{"compound": "K3Ca2NpO6", "space_group": "C2/m", "method": "r²SCAN+U", "E_f [eV/atom]": -2.8}
{"compound": "Ba8Au3Zn", "space_group": "R-3m", "method": "r²SCAN+rVV10", "E_f [eV/atom]": -0.4}